First-principles data

Rh(acac)(cod) adsorbed on Rh(211) precovered with 4.5 Si per nm², 1.78 nm² cell, acac: acetylacetonate, cod: 1,5-cyclooctadiene by r2SCAN+rVV10//rev-vdW-DF2 (remark: the same calculation in rev-vdW-DF2 missed its lab check on clean surfaces; the slab's lower magnetic state isn't used) → adsorption energy (negative if bound) -4.02 eV